DFT results

Within DFT-PBEsol, a neutral Ta vacancy (next to 12 Mn and 4 Ta) in TaMn3 (P3m1) (36-atom cell, Ta-rich) (remark: not the ground state) is found to have a formation energy E_f of 3.96 eV. Within DFT-r2SCAN, a neutral sulfur vacancy (V_{S}) (3-fold site) in GaSeS (No. 1) (36-atom simulation cell, with respect to the elemental phases) is found to have a formation energy E_f of 2.50 eV.